Calculations on one P atom captured by the Al monovacancy in AlNi3 (Pm-3m, No. 221) with r2SCAN+rVV10 on rescaled r2SCAN geometries (remark: not checked against measurements; run without spin, though r2SCAN would give the crystal moments) yield a base-10 logarithm of the number of vacancies per host atom needed to bind half of the phosphorus atoms at 100 °C of -55.9, a base-10 logarithm of the number of vacancies per host atom needed to bind half of the phosphorus atoms at 400 °C of -31.9 and a base-10 logarithm of the number of vacancies per host atom needed to bind half of the phosphorus atoms at 800 °C of -20.8.

Calculations on BP:C (F-43m, [C] = 2.7×10²¹ cm⁻³, 6.25% of the P sublattice) (periodically repeated neutral dopants, lattice constants fixed at the undoped r2SCAN values, no SOC) with LAK on r2SCAN geometries (remark: not checked against measurements) yield a Fermi energy measured down from the top of the valence band in the dopant-free host with as many holes and a uniform neutralizing background of 0.554 eV.

Calculations on interstitial molybdenum in sapphire (Al2O3) (charge +1, spin 1/2, about Ci symmetry, nucleus: Al with 6 O at 1.84 to 1.98 Å, 3.69 Å from the atom with the most spin, mean of 2 alike) with hybrid DFT (HSE06) (remark: the isotropic part lacks core polarization) yield a ²⁷Al isotropic hyperfine coupling constant of 3.13 MHz and an axial part b of the aluminum-27 hyperfine interaction (A∥ = A_iso + 2b) of 0.55 MHz.

With PBE0-D3(BJ)/SMD//B3LYP-D4, we obtain for Si–Si bond rupture in aqueous medium with F⁻ as the etching species (silicon represented by the cluster SiH2(SiH3)–SiH3) (4 extra explicit H2O, [etchant] = 1 M, associative alternative to the lowest pathway found) (remark: this method missed its lab check) a Δ‡G at 25 °C (greatest increase from the reactants or any preceding local minimum) of 119.9 kJ mol⁻¹.

With harmonic transition-state theory on optB88-vdW//rev-vdW-DF2, we obtain for the reaction Ru(cymene)(tmm)* → Ru(cyclo[C(C(CH3)2)CHCHC(CH3)CHCH])(tmm)* + H* on Ru(0001) precovered with 3.8 NH per nm² (1.59 nm² cell, cymene: p-cymene, tmm: trimethylenemethane) (remark: the same calculation in rev-vdW-DF2 missed its lab check on clean surfaces' barriers; any barrier to entering the layer is left out; may be too fast, as any rise to the separated fragments isn't counted) a log10 of the reactive sticking coefficient at 300 °C, neglecting site blocking by the layer of -0.4.

Calculations on a Zn atom (bonded to 4 O; 2.87 Å from the defect) at interstitial H (charge -1; as H on metal; nearest metals Zn at 1.7 Å, In at 1.9 Å, Zn at 2.9 Å, Zn at 3.3 Å and Zn at 3.4 Å) in a-InZnO (In:Zn = 1:1) with DFT (r2SCAN) (remark: not checked against measurements; a learned potential made the glass; usually not the lowest form at this charge; includes a lasting rearrangement of the glass; without the cell's charged background, about 0.2 eV higher per unit of positive charge; with the core hole its sign may differ) yield an initial-state zinc 1s core-electron binding energy minus its mean value in the film without defects of 0.09 eV and a Zn 1s binding energy shift in the initial-state approximation, relative to the same atom without the defect of 0.38 eV.

With DFT (r2SCAN), we obtain for hafnium-site iron in zircon-type HfSiO4 (N↑ − N↓ equivalent to 5 μB at q = -1 and 4 μB at q = -2) a mass-weighted atomic displacement between the relaxed -1 and -2 charge states of 1.39 amu^½ Å and a peak atomic displacement for the -1/-2 charge-state pair of 0.08 Å.

With rev-vdW-DF2, we obtain for the reaction MoO(OH)Br2* → MoO2Br2* + H* on Mo/Si-terminated tetragonal MoSi2(110) (remark: this method puts whole depositions too far uphill) a ΔE of reaction with adsorbates at infinite separation of 0.02 eV.

With ωB97M-V/SMD//B3LYP-D4 with 12 explicit outer waters, we obtain for the monocation [Ba(C5H7O2)(H2O)7]⁺ in water solution (capped square antiprismatic, singlet, ligand bound by 2 carbonyl O; ligand, in any protonation state: acetylacetonate) a total outer-water charge (IAO) of 0.08 e.

Calculations on interstitial carbon in ZrSi2 (Cmcm, No. 63) (stablest configuration, C reservoir: diamond) with RPBE on rescaled r2SCAN geometries (remark: not checked against measurements) yield a dissolution energy neglecting zero-point vibrations of 2.56 eV.

Calculations on an ordered monolayer of the phosphonic acid C11H26NO3P (R-PO(OH)2 → RPO3H* + H*, R = 11-aminoundecyl, H* on a surface anion) on clean monoclinic WO3(001) (coverage 1.84 molecules nm⁻², 1 per surface cell) with rev-vdW-DF2 (remark: not checked against measurements; protons moved, so the layer isn't quite the equation's product) yield a SAM formation energy per molecule vs the unfunctionalized surface and gas-phase precursor (negative if exothermic) of -2.81 eV and a reaction energy per unit area relative to the uncoated surface and gas-phase molecules (negative = favorable) of -5.2 eV/nm².

With RPBE at r2SCAN's lattice, we obtain for a pair made of hafnium-site silicon and hafnium-site titanium in monoclinic HfO2 (charge -1, C1 symmetry, local vibrational mode: the 3rd highest of 3, mainly a stretch of O-Si) (remark: its lab check passed, but had no case like this; may lie within the host's longitudinal optical band) a harmonic wavenumber ν̃ of 814 cm^-1.

Calculations on a neutral Pb atom on Si's site in clean Si(001) 2×1 surface, four-dimer cell (1.18 nm² slab cell) with r2SCAN+rVV10 (remark: this method missed its lab check) yield a ΔE(9→top), negative when favorable of -1.74 eV, an E_seg(9→2), negative = favourable of -0.51 eV, an E(layer 3, between dimer rows) − E(layer 9) of -0.42 eV, a segregation energy to the 3rd atomic layer from the 9th, under a dimer row (negative = energetically favored) of -0.23 eV, an E(layer 4, between dimer rows) − E(layer 9) of -0.29 eV and an E_seg, 9th → 4th layer, under a dimer row (negative if favorable) of 0.09 eV.

With hybrid DFT (HSE06), we obtain for an interface-adjacent O interstitial in the SiO2/GaN(1-100) heterostructure (0.7 Å from interface 1 in the amorphous SiO2 layer, with 2 Ga and 1 Si nearest neighbors at charge +2 versus 1 Ga and 1 Si at charge -2) (remark: one site in one model; includes a wider rearrangement of the stack; the defect moves or rebonds away from this site; this method missed its lab check; includes rebonding) an E_T,vert(+1→0) − E_V(GaN) of 2.96 eV, a lattice relaxation energy following the vertical +1 → 0 transition of 1.94 eV and a ΔQ between the relaxed geometries of charge states +1 and 0 of 18.7 amu^½ Å.

Calculations on the reaction MoCp(CO)2(NO)* → Mo(CO)2(NO)* + (Cp)* on Mo(321) precovered with 10.8 H per nm² (simulation cell of 1.67 nm² in the surface plane) with r2SCAN+rVV10//rev-vdW-DF2 (remark: the same calculation in rev-vdW-DF2 missed its lab check on clean surfaces' barriers; the barrier may be far too high, as the path may not begin at the reactant's lowest pose; only an estimate, as no saddle converged) yield a transition-state energy referenced to the vapour-phase reactant of -2.50 eV.

Calculations on the gas-phase dissociative electron attachment e⁻ + TeCl(NHtBu) → Te(NHtBu) + Cl⁻ with PBE0-D3(BJ)//ωB97X-D3(BJ) (remark: not checked against measurements) yield an E_th (thermochemical, 0 K) of -0.74 eV.